DFT results

With r2SCAN+rVV10, we obtain for CsK3ZnBi2 [P63/mmc] an effective mass of electrons of 0.18 m_e.